DFT results

| compound | system | method | remark | result |
|---|---|---|---|---|
| splitting of the silicon model compound Si(SiH$_3$)$_2$(OH)-SiH$_3$ at the Si-Si bond by HF in water | plus 3 explicit H2O, etchant conc. 1 M, proceeding associatively | ωB97M-V/C-PCM//B3LYP-D4 | this method missed its lab check | activation free energy at 25 °C (largest rise from the reactants or any earlier minimum) 105.5 kJ mol⁻¹; log10 of the Eyring rate constant per bond (s⁻¹) at 25 °C and 1 M etchant -5.7 |
| aqueous Si–O bond cleavage by H2O, assisted by H$_3$PO$_4$, in the low-k organosilicate model cluster Si(CH$_3$)(OH)$_2$-OSiH$_3$ | plus 3 explicit H2O, etchant conc. 1 M, proceeding associatively | ωB97M-V/C-PCM//B3LYP-D4 | this method missed its lab check | activation free energy at 25 °C (largest rise from the reactants or any earlier minimum) 101.0 kJ mol⁻¹; log10 of the Eyring rate constant per bond (s⁻¹) at 25 °C and 1 M etchant -4.9 |
| the aqueous cleavage of the Si-Si bond of SiH(OH)-Si on an edge of a ten-atom cage cut from silicon and capped with H, as on a (100) face (a cluster model of silicon) by water | 3 further explicit waters, in pure water, direct path with no adduct | PBE0-D3(BJ)/SMD//B3LYP-D4 | this method missed its lab check | activation free energy at 25 °C (largest rise from the reactants or any earlier minimum) 74.3 kJ mol⁻¹; log10 of the per-bond transition state theory rate in s⁻¹ at 25 °C in pure H2O -0.2 |
| the aqueous cleavage of the Sn-O bond of Sn(OH)3-OGa(OH)2(H2O) (a cluster model of an oxide of In, Ga, Zn or Sn, such as IGZO or ITO) by H3PO4 | 3 further explicit waters, etchant at 1 mol/L, a second alternative to the lowest path found, a path on which the metal first binds the new group | LC-ωPBE-D3(BJ)/SMD//B3LYP-D4 | this method missed its lab check; the metal has fewer neighbors than in many solids, so may react far more easily than its film; the metal may hold too few waters; ωB97M-V's barriers on metals are below measured ones; forms with a further bridge, which can be much lower, were left out | activation free energy at 25 °C (largest rise from the reactants or any earlier minimum) 54.6 kJ mol⁻¹ |